DFT results

PBEsol on r2SCAN+rVV10 geometries predicts that a shorted capacitor of polar (Pca21) Hf0.5Zr0.5O2 (001) between Mo(110) electrodes (8 cation planes thick, ordered alloy, bcc Mo strained to fit the film, abrupt single-domain model, polarization counted from cubic fluorite, with Y in place of all the outermost cations and 1/2 O removed for each outermost cation at its top interface, at the bottom electrode) (remark: the same calculation in r2SCAN+rVV10 missed its lab check; includes any change in the interface's bonding) has a change in the electron barrier on polarization switching (pointing away from the electrode minus toward it) of 0.07 eV.